CsCl-type LiPb
functional: DFT (PBEsol)
incompressibility: 36 GPa